Simulation summary

Ru (0001), bare, reaction [CO2]H* + RuO4 → [CO2]ORuO2(OH)* at a full inhibitor layer of HCOOH (bound by HCOOH → CHO2* + ½ H2; 7.6 per nm²), 1.57 nm² periodic slab, gas held at 10 Pa
functional: transition-state theory on rev-vdW-DF2//r2SCAN+rVV10
remark: not checked against measurements; with estimated vibrations
k$_{B}$ T² d ln k/dT for the reaction from the adsorbed state at 250 °C: 1.06 eV
log10 of the rate constant from the adsorbed state in s⁻¹ at 250 °C: 3.0
log10 of the rate constant of the reverse reaction in s⁻¹ at 250 °C: -3.7
log10 of the reaction probability per impingement at T = 250 °C: -4.2

the aqueous cleavage of the Si-N bond of SiF3-N(SiH3)2 (a cluster model of silicon nitride) by H2F3⁻, 3 further explicit waters, etchant at 1 mol/L, associative path
functional: ωB97M-V/C-PCM//B3LYP-D4
remark: this method missed its lab check
G(INT3, adduct) − G(separated reactants) at 25 °C: -56.6 kJ mol⁻¹
ΔG of the product complex vs. separated reactants (25 °C): -64.7 kJ mol⁻¹

one Bi atom on substrate-free monolayer 1H-WSe$_{2}$ with a W-centred vacancy complex that includes all six Se neighbours, three from each face, relaxed adsorption geometry
functional: r2SCAN+rVV10
net atomic charge of Bi from Bader analysis: -0.23 e
m$_{Hirshfeld}$(Bi): 0.04 μB
total magnetisation: 1 μB
minimum Bi–W separation: 3.07 Å

gas-phase fragmentation of the SiHClI⁻ anion to H⁻ and neutral SiClI
functional: ωB97M-V//ωB97X-D3(BJ)
remark: not checked against measurements
energy change on dissociation at 0 K: 3.85 eV

Mo (110), bare, reaction GaMe3 → GaMe2* + Me* (GaMe3 = trimethylgallium) at a full inhibitor layer of aniline (bound by aniline → C6H6N* + ½ H2; 2.6 per nm²), less one molecule per cell,, 1.54 nm² periodic slab, gas held at 10 Pa
functional: transition-state theory on optB88-vdW//r2SCAN+rVV10
remark: not checked against measurements; from a constrained structure, not a true saddle; the product can fall back, so it assumes a further step that takes 1 s; with estimated vibrations
log10 of the net rate per site in s⁻¹ at 150 °C, for this reaction in the absence of competing ones: 4.3
log10 of the net rate per site in s⁻¹ at 250 °C, for this reaction in the absence of competing ones: 4.1
log10 of the net rate per site in s⁻¹ at 350 °C, for this reaction in the absence of competing ones: 2.9

amorphous InGaZnO$_{4}$ quenched at 270 K/ps, O atom (bonded to 3 In and 1 Zn; 2.43 Å from the defect) at an O vacancy holding two H (charge 0; as two H on metals; the missing O was bonded to 1 In, 1 Ga and 2 Zn; nearest metals Ga at 1.9 Å, Zn at 2.1 Å, Zn at 3.1 Å, In at 3.3 Å and In at 3.4 Å)
functional: LAK on r2SCAN geometries
remark: such values missed their lab check; a learned potential made the glass; includes a lasting rearrangement of the glass
¹⁷O quadrupolar coupling constant C_Q: -2.32 MHz

amorphous InGaO_x (In/Ga = 1/1), O atom (neighbours Ga at 1.80 Å (which has 4 O), In at 2.14 Å (6 O), In at 2.22 Å (6 O)), defect-free quenched configuration #4
functional: r2SCAN ΔSCF
remark: not checked against measurements; a learned potential made the glass
O 1s core-level shift (CLS) from the mean O binding energy in the pristine film: -0.62 eV

intermediate complex in the ligand exchange TaF$_{5}$ + AlH(CH$_{3}$)$_{2}$ → TaHF$_{4}$ + Al(CH$_{3}$)$_{2}$F in the gas phase, singlet spin state, old bonds retained alongside the new
functional: PBE0-D3(BJ)//ωB97X-D3(BJ)
remark: not checked against measurements
enthalpy relative to the separated reactants at 298 K: -136.1 kJ mol⁻¹

bare amorphous HfO2, reaction [C6H5N]H* + MoCl5 → [C6H5N]MoCl4* + HCl at a full inhibitor layer of aniline (bound by aniline → C6H6N* + H*; 1.7 per nm²), less one molecule per cell,, 1.19 nm² cell, gas at 10 Pa
functional: transition-state theory on HSE06-D3(BJ)//r2SCAN+rVV10
remark: not checked against measurements; an upper limit; one patch of a glass that a learned potential made; the reference layer relaxed to a lower form; with estimated vibrations
log10 of the reaction probability per impingement at T = 400 °C: 0.0

Bi-doped anatase TiO$_{2}$ with 2 Bi substituting for Ti and 1 oxygen vacancy per 16 formula units, space group P-1, lowest-energy configuration sampled, fully relaxed at zero pressure, a ≤ b in the parent anatase frame, single domain, strain held fixed, 0 K
functional: r2SCAN+rVV10 with PBEsol's Born charges and ε∞
remark: this method missed its lab check; the anatase cell is partly reconstructed
mean zero-frequency dielectric permittivity ε(0): 37.9
ε$_{a}$(0): 35.9
static dielectric constant along b: 45.8
static k value in the c direction: 32.0

WSi2 (I4/mmm), Mo migration by the interstitial mechanism
functional: RPBE on r2SCAN geometries
remark: not checked against measurements
migration energy in the (001) plane: 1.38 eV
E$_{m}$ (3D), upper bound: 2.28 eV

gas-phase reaction InF3(thf) → InF3 + THF, thf: tetrahydrofuran
functional: a collision-limit estimate on ωB97M-V//PBE0-D3(BJ)
remark: not checked against measurements
log10 of an upper bound on the high-pressure rate constant in s⁻¹ at 200 °C: 3.7
log10 of an upper bound on the high-pressure rate constant in s⁻¹ at 300 °C: 6.1
log10 of an upper bound on the high-pressure rate constant in s⁻¹ at 400 °C: 7.8

amorphous phase of In-Ga-Zn-O with 2:2:1 cation stoichiometry, O atom (bonded to 2 In and 1 Ga; 3.46 Å from the defect) at interstitial H (charge -1; as H on metal; nearest metals Ga at 1.6 Å, In at 1.9 Å, Ga at 2.7 Å, Zn at 3.1 Å and Ga at 3.2 Å)
functional: DFT (r2SCAN)
remark: not checked against measurements; a learned potential made the glass; usually not the lowest form at this charge; without the cell's charged background, about 0.2 eV higher per unit of positive charge; with the core hole its sign may differ
O 1s binding energy shift in the initial-state approximation, relative to the O mean in the pristine film: -0.74 eV
O 1s binding energy shift in the initial-state approximation, relative to the same atom without the defect: 0.05 eV

clean 2×1-reconstructed Si(001) surface with one Ge impurity just beneath the reaction site, reaction SiH3CH3(g) → SiH2CH3* + H* (dissociative adsorption) at the two atoms of one dimer (bare Si and bare Si), cell cross-section 2.36 nm² parallel to the surface
functional: r2SCAN+rVV10
remark: not checked against measurements
ΔE$_{ads}$ before reaction (negative if bound): -0.62 eV
reaction energy with the separated reactants as the zero of energy, to the product: -2.36 eV

pyrite-type platinum dibismuthide (Pa-3, cubic), structure optimized with r2SCAN
functional: LAK + Boltzmann transport with a constant mean free path
remark: not checked against measurements; without dispersion, so weakly bound layers or chains may lie too far apart
orbital MR (B ⊥ I, Bλ = 100 T nm, three-axis average): 4.4 %
orbital MR (B ⊥ I, Bλ = 1000 T nm, three-axis average): 140 %
orbital contribution to the longitudinal magnetoresistance at Bλ = 100 T nm, averaged over x, y and z: 1.7 %
orbital contribution to the longitudinal magnetoresistance at Bλ = 1000 T nm, averaged over x, y and z: 29 %

O_i defect in amorphous In-Ga-Zn oxide, cation ratio In:Ga:Zn = 3:1:1, site optimized at q = 0 to a peroxide unit, with In neighbors 2.26, 2.29 and 2.31 Å from one O and 2.27 and 2.28 Å from the other
functional: HSE06 (relaxed in HSE06)
remark: a learned potential made the glass; not checked against measurements, and a related check on crystals missed; one site in one model
effective U of the defect: -0.36 eV

aqueous cleavage of the Ti-N bond of Ti(OOH)(OH)2-NHTi(OH)3 (a cluster model of titanium nitride in peroxide) by H2O2 (keeping its O-O bond), alternative path (not the lowest found) with the incoming ligand adding to the metal first, 3 extra explicit waters, 1 M etchant
functional: LC-ωPBE-D3(BJ)/SMD//B3LYP-D4
remark: this method missed its lab check; the metal has fewer neighbors than in many solids, so may react far more easily than its film; the metal may hold too few waters; ωB97M-V's barriers on metals are below measured ones; forms with a further bridge, which can be much lower, were left out
Gibbs free energy barrier at 25 °C (largest rise from the reactants or any preceding minimum): 57.6 kJ mol⁻¹

Bi on Se's site in free-standing monolayer InSe
functional: hybrid DFT (HSE06)
remark: such sites, shapes and spins missed their lab check
total spin magnetization for charge state +1: 0.0 μB
nearest-neighbor Bi–Se distance in charge state +1: 2.81 Å
Bi Bader charge, charge state +1: 0.14 e
total spin magnetization for charge state 0: 1 μB
nearest-neighbor Bi–In distance in charge state 0: 2.84 Å
Bi Bader charge, charge state 0: -0.23 e

monoclinic (P21/c) HfO2 with La on 6.25% of the cation sites and Ta on 6.25% of the cation sites, clamped to the polar phase's (001) plane at +2% biaxial strain, in its own lowest orientation, one quasi-random Hf28La2Ta2O64 cell
functional: r2SCAN+rVV10
density (ρ): 9.838 g/cm3
effective polar optical phonon frequency: 320 1/cm

one Rh atom on free-standing monolayer 1H-MoS2 with a vacancy of one Mo and three of its S neighbours (cut from the upper face)
functional: HSE06+rVV10 on r2SCAN+rVV10 geometries
remark: not checked against measurements; the top is a crossing of two electronic states; assumes that the spin changes freely; leaving the opening costs more
crossing barrier from the upper face to the lower face, with the landed adatom as initial state: 0.23 eV
crossing barrier from the lower face to the upper face, with the landed adatom as initial state: 0.18 eV

CuCl + CH$_{3}$CH$_{2}$I → Cu(C$_{2}$H$_{5}$)ClI (gas phase, oxidative addition)
functional: ωB97X-D3(BJ)
remark: a species has a lower, rearranged form; a species is a high-lying triplet, not what would really form
Hirshfeld charge of the copper atom in the product: 0.42 e

the gas-phase dissociative electron attachment e⁻ + SO2H2 → HSO2⁻ + H
functional: CCSD(T)//ωB97X-D3(BJ)
remark: not checked against measurements
thermochemical threshold at 0 K: 0.43 eV

Cl substituting for Si at the coincidence interface of B20 CoSi(001) with Ti(0001), one impurity atom per 1.15 nm², near-coincidence match of 6:15 surface cells, in-plane rotation 0°, misfit accommodated by straining the titanium 3.4% and -0.5%
functional: RPBE
remark: the same calculation in r2SCAN missed its lab check; an idealized interface, with no sites tried inside the Ti; the partner has distorted; a lower structure may exist; a lower, rearranged form isn't counted; the interface was relaxed in a higher electronic state; the conductor would break within itself first
solute-induced change in the work of separation per solute atom in the Rice-Wang model, solute on the CoSi side after fracture (negative = embrittling): -1.47 eV

a-SiO$_{2}$ (4.1 OH/nm²), reaction C11H19O2* + H2O → Hthd + OH* at a full inhibitor layer of 2,2,6,6-tetramethyl-3,5-heptanedione (enol) (bound by Hthd + OH* → C11H19O2* + H2O; 1.4 per nm²), cell footprint 1.45 nm²
functional: rev-vdW-DF2//r2SCAN+rVV10
remark: r2SCAN+rVV10 missed its lab check on layers' densities and losses; one patch of a glass that a learned potential made; the reference surface relaxed to a lower form; the slab has a lower form
activation energy from the adsorbed state: 1.16 eV
apparent barrier (transition state vs. separated reactants): 0.76 eV
energy change of reaction from isolated reactants to adsorbed products: -0.24 eV
reaction energy from the separated reactants to the separated products: 0.30 eV
desorption energy of the gaseous by-product: 0.54 eV